Calculations on Sn₃Ni₃Si in Cm, monoclinic with PBEsol yield a ΔE_f of -0.29 eV/atom.